InBN2 (space group R3m, #160) by DFT (PBE) -> lowest optical-branch frequency at the BZ center (negative for an imaginary mode) -50.44 cm-1
LaCuTi2O6 (space group P4/mmm, #123) by MACE-MPA-0 (machine-learned potential) -> lowest optical-branch frequency at the BZ center (negative for an imaginary mode) -77.57 cm-1